Computed values

Formula & Space group & Method & Mean atomic volume [Å³/atom] \\
\hline
YAg(SO4)2 & P21/m & r2SCAN & 13 \\